Computed values

Task: estimate the r2SCAN result for Sr3Cu2O6 [Cmmm].
Answer: computed E_P at the smallest direct gap 0.00 eV

Q: What does r2SCAN give for Ga2Se5 [I4/m]?
A: The computed E_P at the smallest direct gap is 2.29 eV.